{"formula": "Os₂P₂NCl(010) surface", "sg": "Pc, no. 7", "case": "16.8 Å thick film", "xc": "DFT-LDA", "work function [eV]": 5.41}
{"formula": "MoTiN₂(101̄0) surface", "sg": "P3̄m1, no. 164", "case": "9.9 Å thick film", "xc": "DFT (PBEsol)", "DOS within ~0.2 eV of EF [states/eV per atom]": 0.441}
{"formula": "CdSe", "sg": "Cmc21", "case": "neutral Cd interstitial, under -0.8% of biaxial strain in the (11-20) plane, 32-atom cell", "xc": "r2SCAN meta-GGA", "computed gap between the highest occupied and lowest unoccupied levels [eV]": 0.457}
{"formula": "ordered PtS₀.₅Se₀.₅Te", "sg": "Pm, no. 6", "case": "As-for-S substitution, 12.5% As-doped", "xc": "PBE+D3(BJ)", "DOS within ~0.4 eV of EF [states/eV per atom]": 0.299}
{"formula": "sulvanite-type copper vanadium selenide", "case": "Cl-for-Se substitution, 1-in-16 replacement", "xc": "DFT (PBEsol)", "unit-cell edge length a [Å]": 5.527, "avg. dopant–NN distance (4 neighbors) [Å]": 2.425, "volume change per atom [%]": 0.567}
{"formula": "rock-salt lithium hydride(110) surface", "case": "9.8 Å thick film", "xc": "PBE+D4", "surface energy [J/m²]": 0.92}
{"formula": "Hg₃Zr", "sg": "Pm3̄m, no. 221", "case": "Zn-for-Zr substitution, 1-in-8 replacement", "xc": "DFT (PBE)", "DOS within ~0.4 eV of EF [states/eV per atom]": 0.637}
{"formula": "TiSnTeSSe2", "case": "sheet", "xc": "DFT (PBEsol)", "remark": "doubtful: it includes the strain energy of another functional's geometry", "enthalpy of formation [eV/atom]": -0.61}
{"formula": "C₃Si", "sg": "P4̄m2, no. 115", "case": "neutral Si on the C site (next to 2 C and 2 Si), Si-rich chemical potentials, 32 atoms per supercell, biaxial ε∥ = +1% in (001)", "xc": "SevenNet-0 (machine-learned potential)", "defect formation energy [eV]": 1.65}
{"formula": "GeSeS", "sg": "Cc, no. 9", "xc": "DFT (PBE)", "density [g/cc]": 3.204, "mean nearest-neighbor separation [Å]": 2.300, "unit-cell edge length a [Å]": 8.497, "b-axis length [Å]": 11.40, "length of lattice vector c [Å]": 12.45, "lattice angle β of the conventional cell [degrees]": 108.7, "experimental value": "GeSeS (β): density 3.6 g/cm³ (after shock compression)"}
{"formula": "ordered Ge₁.₅Si₁.₅N₄", "sg": "R3, no. 146", "xc": "HSE06@PBE", "computed largest gap near EF [eV]": 4.451, "computed gap between the highest occupied and lowest unoccupied levels [eV]": 4.451}
{"formula": "NbBiNa₂O₆", "sg": "Fm3̄m, no. 225", "xc": "r2SCAN meta-GGA", "remark": "doubtful", "direction-averaged hole mass mh (harmonic mean) [m_e]": 1.534}
{"formula": "HfN", "sg": "P63/mmc", "case": "(10-10) surface, 8.1 Å film", "xc": "DFT (PBE)", "DOS within ~0.2 eV of EF [states/eV per atom]": 0.334}
{"formula": "Ag3Al4", "sg": "I4/mmm", "case": "neutral N interstitial, 35-atom cell, Ag-rich", "xc": "DFT-LDA", "remark": "doubtful: it includes the strain energy of another functional's geometry", "defect formation energy [eV]": -0.75}
{"formula": "indium arsenide (InAs)", "sg": "Pa3̄, no. 205", "case": "(001) facet, 11.1 Å thick film", "xc": "PET-OMat-S+D3(BJ) (machine-learned potential)", "surface energy [J/m²]": 0.60, "experimental value": "InAs (F-43m): surface energy 0.43 J/m² (single crystal, (110) face, indentation)"}
{"formula": "AgLiK₂S₂", "sg": "P4̄m2, no. 115", "xc": "HSE06@PBE", "computed largest gap near EF [eV]": 2.443, "computed gap between the highest occupied and lowest unoccupied levels [eV]": 2.443}